First-principles data

polar o-ZrO2 co-doped with cation-site Gd (6.25%) and anion-site F (3.12%), σ = 0, Zr30Gd2O62F2 SQS (one configuration), homogeneous P reversal through P4_2/nmc by GGA-PBEsol (remark: not checked against measurements) => energy barrier for polarization reversal 36.2 meV per formula unit, total energy change on polarization reversal with the dopant configuration frozen 5.2 meV per formula unit, c-axis spontaneous polarization, half the polarization change on switching 50.0 μC/cm²
Cu in Fm-3m, magnesium on a copper site at a coherent twin boundary (CTB) on (111) by r²SCAN (remark: not checked against measurements) => ΔE_seg (site adjacent to the fault plane, nearest position, negative = segregation favored) -0.029 eV